gas-phase dissociative ionization e⁻ + GeH3(NEt2) → GeH2(NEt2) + H⁺ + 2 e⁻ | ωB97M-V//ωB97X-D3(BJ) (remark: not checked against measurements) | thermochemical threshold energy at 0 K 16.78 eV
gas-phase dissociative ionization e⁻ + SnH3(iPr) → SnH2(iPr) + H⁺ + 2 e⁻ | CCSD(T)//ωB97X-D3(BJ) (remark: not checked against measurements) | thermochemical threshold energy at 0 K 16.82 eV
gas-phase dissociative ionization e⁻ + SeCl(NMe2) → SeCl + NMe2⁺ + 2 e⁻ | PBE0-D3(BJ)//ωB97X-D3(BJ) (remark: not checked against measurements; a ground state's spin is unsure; the ion is taken intact, though it has a lower isomer) | thermochemical threshold energy at 0 K 10.96 eV
gas-phase DEA pathway from AlF(OH) to the fragment anion OH⁻ and its neutral counterpart AlF | CCSD(T)//ωB97X-D3(BJ) (remark: not checked against measurements) | thermochemical threshold energy at 0 K 1.51 eV
gas-phase ion-pair formation e⁻ + InMe3(C2H4) → InMe3⁻ + C2H4⁺ + e⁻ | PBE0-D3(BJ)//ωB97X-D3(BJ) (remark: not checked against measurements) | thermochemical threshold energy at 0 K 10.24 eV
gas-phase electron-impact dissociative ionization e + GeH(SiH3) → Ge(SiH3)⁺ + H + 2e | ωB97M-V//ωB97X-D3(BJ) (remark: not checked against measurements) | thermochemical threshold energy at 0 K 10.32 eV
gas-phase ion-pair formation e⁻ + SnMe(NH2)3 → Sn(NH2)3⁺ + CH3⁻ + e⁻ | PBE0-D3(BJ)//ωB97X-D3(BJ) (remark: not checked against measurements; a structure keeps a stray imaginary mode) | thermochemical threshold energy at 0 K 9.35 eV
H⁻ + InFCl⁺ ion-pair channel of gas-phase InHFCl under electron impact | PBE0-D3(BJ)//ωB97X-D3(BJ) (remark: not checked against measurements) | thermochemical threshold energy at 0 K 10.70 eV
the gas-phase dissociative electron attachment e⁻ + AsOCl → AsO + Cl⁻ | CCSD(T)//ωB97X-D3(BJ) (remark: not checked against measurements) | thermochemical threshold energy at 0 K -0.14 eV
Cl⁻ + SnBr2⁺ ion-pair channel of gas-phase SnClBr2 under electron impact | r2SCAN-D4//ωB97X-D3(BJ) (remark: not checked against measurements) | thermochemical threshold energy at 0 K 7.90 eV
gas-phase electron-impact dissociative ionization e + Si2H5 → SiH3SiH⁺ + H + 2e | ωB97M-V//ωB97X-D3(BJ) (remark: not checked against measurements) | thermochemical threshold energy at 0 K 11.16 eV
gas-phase DEA pathway from GaF(NH2) to the fragment anion NH2⁻ and its neutral counterpart GaF | B2GP-PLYP-D3(BJ)//ωB97X-D3(BJ) (remark: not checked against measurements) | thermochemical threshold energy at 0 K 0.57 eV
Cl⁻ + GaCl(NSi2H6)⁺ ion-pair channel of gas-phase GaCl2(NSi2H6) under electron impact | r2SCAN-D4//ωB97X-D3(BJ) (remark: not checked against measurements) | thermochemical threshold energy at 0 K 8.06 eV
gas-phase dissociative electron attachment e⁻ + MoCp(CO) → Mo(CO) + Cp⁻ | B2GP-PLYP-D3(BJ)//ωB97X-D3(BJ) (remark: not checked against measurements; a ground state's spin is unsure; spin-contaminated) | thermochemical threshold energy at 0 K 2.73 eV
gas-phase dissociative ionization e⁻ + W(CO)5(CNMe) → W(CO)5⁺ + CNMe + 2 e⁻, CNMe: methyl isocyanide | ωB97M-V//ωB97X-D3(BJ) (remark: not checked against measurements; far from the other functionals) | thermochemical threshold energy at 0 K 10.01 eV
gas-phase dissociative ionization e⁻ + MeOCH2CH2OMe → CH3OCH2CH2O⁺ (as loosely held pieces) + CH3 + 2 e⁻, parent molecule: 1,2-dimethoxyethane | CCSD(T)//ωB97X-D3(BJ) | thermochemical threshold energy at 0 K 9.08 eV
gas-phase ion-pair formation e⁻ + TiMeF → TiMe⁺ + F⁻ + e⁻ | ωB97M-V//ωB97X-D3(BJ) (remark: not checked against measurements) | thermochemical threshold energy at 0 K 9.32 eV
gas-phase dissociative ionization e⁻ + Se(vinyl) → Se + C2H3⁺ + 2 e⁻ | PBE0-D3(BJ)//ωB97X-D3(BJ) (remark: not checked against measurements) | thermochemical threshold energy at 0 K 11.97 eV
the gas-phase dissociative ionization e⁻ + WO2(NH2)2 → WO(NH2)2 + O⁺ + 2 e⁻ | PBE0-D3(BJ)//ωB97X-D3(BJ) (remark: not checked against measurements) | thermochemical threshold energy at 0 K 20.99 eV
dissociative electron ionisation of an isolated HfHF molecule giving neutral HfH, F⁺ and 2 outgoing electrons | PBE0-D3(BJ)//ωB97X-D3(BJ) (remark: not checked against measurements) | thermochemical threshold energy at 0 K 24.18 eV
gas-phase electron-impact dissociative ionization e + NiHF → NiF⁺ + H + 2e | r2SCAN-D4//ωB97X-D3(BJ) (remark: not checked against measurements) | thermochemical threshold energy at 0 K 12.12 eV
gas-phase dissociative electron attachment e⁻ + TiCp(OH) → Ti(OH)⁻ + Cp | r2SCAN-D4//ωB97X-D3(BJ) (remark: not checked against measurements) | thermochemical threshold energy at 0 K 3.81 eV
the gas-phase dissociative electron attachment e⁻ + tfac → CH3C(O)CHCO + CF3⁻, parent molecule: the neutral radical of the trifluoroacetylacetonato ligand | r2SCAN-D4//ωB97X-D3(BJ) (remark: not checked against measurements) | thermochemical threshold energy at 0 K -0.41 eV
gas-phase dissociative electron attachment e⁻ + TiCl3(OiPr) → TiCl3⁻ + OiPr | r2SCAN-D4//ωB97X-D3(BJ) (remark: not checked against measurements) | thermochemical threshold energy at 0 K 2.46 eV
gas-phase electron-impact dissociative ionization e + SeO2Cl → SeOCl⁺ + O + 2e | B2GP-PLYP-D3(BJ)//ωB97X-D3(BJ) (remark: not checked against measurements) | thermochemical threshold energy at 0 K 11.78 eV
gas-phase ion-pair formation e⁻ + ZnCpMe → ZnMe⁺ + Cp⁻ + e⁻ | PBE0-D3(BJ)//ωB97X-D3(BJ) (remark: not checked against measurements) | thermochemical threshold energy at 0 K 8.55 eV
gas-phase ion-pair formation e⁻ + SbHMe2 → SbHMe⁺ + CH3⁻ + e⁻ | ωB97M-V//ωB97X-D3(BJ) (remark: not checked against measurements) | thermochemical threshold energy at 0 K 10.39 eV
dissociative electron ionisation of an isolated GeClBr2 molecule giving neutral GeBr2, Cl⁺ and 2 outgoing electrons | B2GP-PLYP-D3(BJ)//ωB97X-D3(BJ) (remark: not checked against measurements) | thermochemical threshold energy at 0 K 14.90 eV
electron-impact dissociative attachment of ScF3 gas forming ScF2 and F⁻ | B2GP-PLYP-D3(BJ)//ωB97X-D3(BJ) (remark: not checked against measurements) | thermochemical threshold energy at 0 K 3.44 eV
the gas-phase dissociative electron attachment e⁻ + ICl2 → ICl⁻ + Cl | CCSD(T)//ωB97X-D3(BJ) (remark: not checked against measurements) | thermochemical threshold energy at 0 K -1.60 eV
the gas-phase dissociative ionization e⁻ + ReO3H → ReO2H + O⁺ + 2 e⁻ | ωB97M-V//ωB97X-D3(BJ) (remark: not checked against measurements; a ground state's spin is unsure) | thermochemical threshold energy at 0 K 20.27 eV
reaction BOF2(g) + e⁻ → BOF⁻(g) + F(g) | B2GP-PLYP-D3(BJ)//ωB97X-D3(BJ) (remark: not checked against measurements) | thermochemical threshold energy at 0 K 3.19 eV